Computed values

Ir substituting for one Ti atom 2.2 Å below the (100) surface of TiN was studied in BEEF-vdW on rescaled rev-vdW-DF2 geometries (remark: the same calculation in rev-vdW-DF2 missed its lab check on pure metals), where its Ir-for-Ti substitution energy vs. solid iridium and titanium equals 6.26 eV and its segregation energy relative to the equivalent site 4.2 Å below the surface (negative if this site is favored) equals -0.43 eV.
Si/Ti-terminated TiSi(210) with one Ti atom 5.1 Å below the surface replaced by Ru (axes b < c < a) was studied in rev-vdW-DF2 (remark: this method missed its lab check on pure metals), where its Ru-for-Ti substitution energy vs. solid ruthenium and titanium equals 1.37 eV.
Pd in place of one Co atom 2.1 Å below the Al/Co-terminated CoAl(110) surface was studied in r²SCAN+rVV10 on rescaled rev-vdW-DF2 geometries (remark: the same calculation in rev-vdW-DF2 missed its lab check on pure metals; the slab may have a lower magnetic state), where its energy to replace one cobalt atom with palladium, using solid palladium and ferromagnetic solid cobalt as reservoirs equals -0.51 eV and its segregation energy relative to the equivalent site 4.1 Å below the surface (negative if this site is favored) equals -0.31 eV.
Within RPBE on r²SCAN geometries, In_Ta in a-Ni50Ta50 (mean over sites) (remark: not checked against measurements; a learned potential made the glass; only 2 sites gave a value) is found to have a site-substitution energy against elemental bulk In and Ta of 0.59 eV.
Within RPBE on rescaled rev-vdW-DF2 geometries, Sc in place of one Ir atom 2.3 Å below the Al/Ir-terminated IrAl(110) surface (remark: the same calculation in rev-vdW-DF2 missed its lab check on pure metals) is found to have a Sc-for-Ir substitution energy vs. solid scandium and iridium of 0.39 eV and a segregation energy relative to the equivalent site 4.4 Å below the surface (negative if this site is favored) of -0.96 eV.
the Rh_Pd defect 3.9 Å below the Pd(100) surface was studied in RPBE on rescaled rev-vdW-DF2 geometries (remark: the same calculation in rev-vdW-DF2 missed its lab check on pure metals), where its Rh-for-Pd substitution energy vs. solid rhodium and palladium equals 0.26 eV.
Within r²SCAN+rVV10 on rescaled rev-vdW-DF2 geometries, Nb in place of one Mo atom 4.0 Å below the stepped Mo(321) surface (remark: the same calculation in rev-vdW-DF2 missed its lab check on pure metals) is found to have a Nb-for-Mo substitution energy vs. solid niobium and molybdenum of -0.41 eV.
Within RPBE on rescaled rev-vdW-DF2 geometries, Mo in place of one Si atom in the top plane of the Mo/Si-terminated tetragonal MoSi2(110) surface (remark: the same calculation in rev-vdW-DF2 missed its lab check on pure metals) is found to have a Mo-for-Si substitution energy vs. solid molybdenum and silicon of 0.59 eV and a segregation energy relative to the equivalent site 4.5 Å below the surface (negative if this site is favored) of -2.40 eV.
Mg_Ti in a-Ti38B25N37 (mean over sites) was studied in DFT-r2SCAN (remark: not checked against measurements; a learned potential made the glass), where its site-substitution energy against elemental bulk Mg and Ti equals 1.48 eV.
Within rev-vdW-DF2, Si/Ti-terminated Ti5Si3(0001) with one Ti atom 1.1 Å below the surface replaced by Cu (remark: this method missed its lab check on pure metals) is found to have a Cu-for-Ti substitution energy vs. solid copper and titanium of 1.78 eV and a segregation energy relative to the equivalent site 3.8 Å below the surface (negative if this site is favored) of 0.34 eV.
Within BEEF-vdW on rescaled rev-vdW-DF2 geometries, Ta-for-Si substitution at one site 5.4 Å below the Si-terminated C49-TiSi2(021) surface (axes a < c < b) (remark: the same calculation in rev-vdW-DF2 missed its lab check on pure metals; the real surface would probably be partly covered by its own adatoms) is found to have a Ta-for-Si substitution energy vs. solid tantalum and silicon of 1.44 eV.
Within BEEF-vdW on rescaled rev-vdW-DF2 geometries, Ir in place of one Si atom 2.7 Å below the Si-terminated IrSi(011) surface (axes b < a < c) (remark: the same calculation in rev-vdW-DF2 missed its lab check on pure metals; a whole plane shifted sideways, so it may depend on the slab's size) is found to have an Ir-for-Si substitution energy vs. solid iridium and silicon of 3.49 eV.
Within BEEF-vdW on rescaled rev-vdW-DF2 geometries, Pt substituting for one Ni atom in the outermost layer of the ferromagnetic Ni(111) surface (remark: the same calculation in rev-vdW-DF2 missed its lab check on pure metals) is found to have an energy to replace one nickel atom with platinum, using solid platinum and ferromagnetic solid nickel as reservoirs of -0.52 eV and a segregation energy relative to the equivalent site 4.0 Å below the surface (negative if this site is favored) of -0.40 eV.
Within RPBE on r²SCAN geometries, Li_Ta in a-Ta50C25N25 (mean over sites) (remark: not checked against measurements; a learned potential made the glass) is found to have a site-substitution energy against elemental bulk Li and Ta of 0.58 eV.
Within rev-vdW-DF2, H in place of one Rh atom 3.7 Å below the Rh(100) surface (H sits at the side of the vacancy, whose formation is included) (remark: this method missed its lab check on pure metals) is found to have a substitutional formation energy of H on the Rh site relative to ½ H2(g) and bulk Rh of 1.87 eV.
Within rev-vdW-DF2, Si-terminated RhSi(011) (MnP structure type) with H in place of one Si atom in the top plane (axes b < a < c, H sits at the side of the vacancy, whose formation is included) (remark: this method missed its lab check on pure metals) is found to have a substitutional formation energy of H on the Si site relative to ½ H2(g) and bulk Si of 1.59 eV and a segregation energy relative to the equivalent site 4.2 Å below the surface (negative if this site is favored) of -0.99 eV.
a substitutional Rh atom in the top layer of W(100) was studied in rev-vdW-DF2 (remark: this method missed its lab check on pure metals; a whole plane shifted sideways, so it may depend on the slab's size), where its Rh-for-W substitution energy vs. solid rhodium and tungsten equals -1.23 eV and its segregation energy relative to the equivalent site 4.6 Å below the surface (negative if this site is favored) equals -1.91 eV.
Within BEEF-vdW on rescaled rev-vdW-DF2 geometries, one Nb atom filling a single Al vacancy 4.2 Å beneath the Al/Ru-terminated (110) facet of RuAl (remark: the same calculation in rev-vdW-DF2 missed its lab check on pure metals) is found to have a Nb-for-Al substitution energy vs. solid niobium and aluminum of -0.11 eV.
Within PBEsol on r²SCAN geometries, W_Ru in a-Ru50Ti50 (mean over sites) (remark: not checked against measurements; a learned potential made the glass) is found to have a site-substitution energy against elemental bulk W and Ru of 0.99 eV.
Au on Zr's site in amorphous Ru50Zr50 (mean over sites) was studied in RPBE on r²SCAN geometries (remark: not checked against measurements; a learned potential made the glass; only 1 site gave a value), where its site-substitution energy against elemental bulk Au and Zr equals 1.08 eV.
Within PBEsol on r²SCAN geometries, Re_W in a-WSi2 (mean over sites) (remark: not checked against measurements; a learned potential made the glass) is found to have a site-substitution energy against elemental bulk Re and W of -0.21 eV.
Within DFT-r2SCAN, Sb on Ta's site in amorphous Ta4N5 (mean over sites) (remark: not checked against measurements; a learned potential made the glass) is found to have a site-substitution energy against elemental bulk Sb and Ta of 3.92 eV.
Within RPBE on rescaled rev-vdW-DF2 geometries, the N-terminated (10-11) surface of epsilon-phase TaN containing one Pt-on-Ta point defect at a depth of 0.9 Å (remark: the same calculation in rev-vdW-DF2 missed its lab check on pure metals; a host atom moved far off its site) is found to have a Pt-for-Ta substitution energy vs. solid platinum and tantalum of 1.89 eV and a segregation energy relative to the equivalent site 3.3 Å below the surface (negative if this site is favored) of -1.83 eV.
Within BEEF-vdW on rescaled rev-vdW-DF2 geometries, the Zn_Ti defect 4.5 Å below the Ti(0001) surface (remark: the same calculation in rev-vdW-DF2 missed its lab check on pure metals; magnetic, but relaxed without spin) is found to have a Zn-for-Ti substitution energy vs. solid zinc and titanium of -0.33 eV.